When SnHgZnTe3 (Cm, no. 8) is calculated with MACE-MPA-0+D3(BJ) (machine-learned potential) (remark: without LO-TO splitting), the ω_max(Γ) is 176 1/cm.